formula	symmetry	system	functional	density of states within about 0.4 eV of the Fermi level [states/eV per atom]
GaLaNPt	P4/nmm	neutral Ga-on-Pt antisite, cell size N_atoms = 32	PBEsol	0.331
LaPPd₂Sb	Cmme	-	HSE06	0.278